DFT results

According to r2SCAN+rVV10, the etch step (*O)2SiCl2 + Cl2(g) → (*O)SiCl3 + *OCl (Cl2 breaking the Si-O back bond; once the site has reacted with 1 HCl) on single-silanol-terminated (101) surface of α-cristobalite SiO₂ with a hydroxyl density of 4.9 nm⁻² (periodic slab with a lateral area of 1.63 nm²) has a highest occupied orbital energy of the initial slab on the absolute vacuum scale of -8.18 eV, a lowest unoccupied level of the slab relative to the vacuum level before reaction of -1.59 eV and an outward supercell dipole with surface-bound products minus that of the starting surface of 0.22 e Å.